Computed values

At the HSE06 level, Ca_Y in cubic Y2O3 (Wyckoff 8a site, 6-fold coordinated by O, mean neighbour distance 2.28 Å) shows an off-centre displacement of the Ca atom at charge +1 of 0.10 Å.